Simulation summary

We ran scalar-relativistic r²SCAN on a free pair of neutral silver and lutetium atoms (energetically most favorable electronic state identified) and found that its highest occupied orbital energy (0.9 Å apart) is -4.43 eV, its highest occupied orbital energy (1 Å apart) is -4.28 eV, its highest occupied orbital energy (1.1 Å apart) is -4.13 eV, its highest occupied orbital energy (1.2 Å apart) is -3.97 eV, its highest occupied orbital energy (1.3 Å apart) is -3.80 eV and its highest occupied orbital energy (1.4 Å apart) is -3.85 eV.
We ran r²SCAN+rVV10 on the reaction Ga-O + H2 → Ga-H + H-O of one molecule with one Ga-O bond in InGaZnO₄ (amorphous) (at one 1.89 Å bond picked for a low transition state, with the attacked Ga bonded to 5 O, and the leaving O to 2 Ga and 1 Zn at angles of 96° and 149° to the bond, in the product) (remark: a learned potential made the glass; other bonds change too; reducing the cations instead may be far more favourable; the attacked bond doesn't fully break) and found that its distance from the attacked Ga to the leaving O is 2.11 Å, its distance from the attacked Ga to the molecule's attacking H is 1.90 Å, its distance from the molecule's attacking H to the transferred H is 3.29 Å and its distance from the leaving O to the transferred H is 1.01 Å.
When wurtzite AlN with 16.7% B on the cation sublattice ((0001) layer biaxially strained by +2%, one Al₄₀B₈N₄₈ quasirandom cell, no configurational averaging) is calculated with DFT (LDA) (remark: not checked against measurements), the lattice constant a is 3.062 Å and the lattice constant c is 4.749 Å.
When protonation of adsorbed acac by HCOOH* to form Hacac* and HCOO* on Mo(110) (Hacac: acetylacetone (enol), acac: acetylacetonate) is calculated with RPBE//rev-vdW-DF2, the activation barrier from the separately adsorbed reactants is 0.62 eV.
We ran ωB97M-V/C-PCM//B3LYP-D4 on cleavage of the Si–O bond by the oxygen atom of NH₂OH in a Si(OSiH₃)₃-OH cluster representing SiO₂ in water (3 extra explicit H2O, [etchant] = 1 M, associative pathway) (remark: this method missed its lab check; in ωB97M-V/SMD it lies below a neighboring minimum, so is no barrier from that side) and found that its Gibbs energy of the second transition state relative to the separated reactants (H transfer, 25 °C) is 74.5 kJ/mol.
When an O atom (bonded to 1 In, 1 Ga and 1 Zn; 2.62 Å from the defect) at an O vacancy holding one H (charge -1; as H on metal; the missing O was bonded to 1 In, 2 Ga and 1 Zn; nearest metals Ga at 1.3 Å, In at 1.7 Å, Zn at 2.7 Å, Ga at 3.1 Å and Zn at 3.3 Å) in In-Ga-Zn oxide (amorphous, 2:1:3 metal atomic ratio) is calculated with LAK on r²SCAN geometries (remark: such values missed their lab check; a learned potential made the glass; metals trap two of the electrons, and in HSE06 such forms are almost never as stable as charge +1), the quadrupole coupling C_Q of ¹⁷O is 4.36 MHz.
When a free-standing (1̄11) slab of monoclinic (P21/c) HfO₂ with 5 cation layers (biaxially strained by +1.5%, no adsorbates) is calculated with r²SCAN+rVV10 (remark: the same calculation in HSE06 missed its lab check; the k-mesh can miss a band edge), the ionisation energy (from the bulk band edge, mean of both faces) is 7.17 eV.
We ran rev-vdW-DF2//r²SCAN+rVV10 on the reaction Mo(NMe2)4 → C8H23MoN4* + H* (by C-H scission; Mo(NMe2)4 = tetrakis(dimethylamido)molybdenum) at a full inhibitor layer of butanethiol (bound by BuSH → C4H9* + S* + ½ H2; 2.7 per nm²), less one molecule per cell, on bare W(110) (1.48 nm² cell) (remark: not checked against measurements) and found that its reaction energy (from the separated reactants to the adsorbed products) is -1.16 eV.
When an O atom (bonded to 3 In and 1 Ga at 1.92 to 2.32 Å) in amorphous In-Ga-Zn oxide (In:Ga:Zn = 2:1:1) (defect-free, quenched sample 2) is calculated with LAK on r²SCAN geometries (remark: such values missed their lab check; a learned potential made the glass), the quadrupole coupling C_Q of ¹⁷O is -2.17 MHz.
When the gas-phase reaction Ni(CO)4 → Ni(CO)3 + CO is calculated with a collision-limit estimate on PBE0-D3(BJ) (remark: not checked against measurements), the log10 of an upper bound on the high-pressure rate constant in s⁻¹ (200 °C) is 6.0, the log10 of an upper bound on the high-pressure rate constant in s⁻¹ (300 °C) is 8.2 and the log10 of an upper bound on the high-pressure rate constant in s⁻¹ (400 °C) is 9.6.
We ran r²SCAN+rVV10 on one Cl2 molecule in bridged organosilica glass (SiCOH) with 25% CH₂ and 75% O bridges (simulated as Si₃₂C₁₆O₄₈H₃₂) (remark: not checked against measurements; the glass is a bond-switching model; for the intact gas, which may also react with the glass) and found that its solution energy at the lowest site (from the free gas, negative if bound, median over 5 cells) is -0.55 eV and its solution energy at the lowest site with zero-point energy (from the free gas, negative if bound, median over 5 cells) is -0.52 eV.
We ran r²SCAN+rVV10 on tetragonal (P42/nmc) Hf₀.₅Zr₀.₅O₂:Gd with Gd at a cation-site fraction of 6.25% and compensating V_O at an O-site fraction of 1.56% (polar-phase (001) in-plane lattice, ε_∥ = -3%, this phase in its lowest-energy epitaxial orientation, single quasirandom Hf₁₅Zr₁₅Gd₂O₆₃ supercell) and found that its mean Bader charge of Gd is 2.21 e, its mean Bader charge of Hf is 2.72 e, its mean Bader charge of Zr is 2.70 e and its mean Bader charge of O is -1.36 e.